DFT results

With r2SCAN+rVV10 and r2SCAN, we obtain for α-Hg2MoO4 a mean longitudinal polar phonon of 41 meV.
Calculations on BaTe4O9 (space group C2/c, no. 15) with DFT (r2SCAN) yield a mean longitudinal polar phonon of 49 meV.
Calculations on BaSr4O5 (barium strontium oxide) (space group C2/m, no. 12) with DFT (r2SCAN) yield a mean longitudinal polar phonon of 55 meV.
With DFT (r2SCAN), we obtain for half-Heusler TbPtSb a mean longitudinal polar phonon of 17 meV.
Calculations on intermetallic Nb2NiRuSn2 (space group I-42d, no. 122) with DFT (r2SCAN) yield a mean longitudinal polar phonon of 34 meV.
Calculations on MgGa2SnN4 (magnesium gallium tin nitride) (space group I-42m, no. 121) with DFT (r2SCAN) yield a mean longitudinal polar phonon of 85 meV.
Calculations on Sm4O4Se3 (space group Amm2, no. 38) with DFT (r2SCAN) yield a mean longitudinal polar phonon of 33 meV.
With DFT (r2SCAN), we obtain for SrCa3Si2 (space group Pmc21) a mean longitudinal polar phonon of 29 meV.
Calculations on GaGeO3 (space group P-31m, no. 162) with DFT (r2SCAN) yield a mean longitudinal polar phonon of 73 meV.
Calculations on BaGa4Sb2O12 (space group I4/m) with DFT (r2SCAN) yield a mean longitudinal polar phonon of 56 meV.
Calculations on BaMg2Al2N4 (barium magnesium aluminum nitride) (space group Cm, no. 8) with DFT (r2SCAN) yield a mean longitudinal polar phonon of 62 meV.
With r2SCAN+rVV10 and r2SCAN, we obtain for Cs2AgInCl6 double perovskite (space group Fm-3m) a mean longitudinal polar phonon of 21 meV.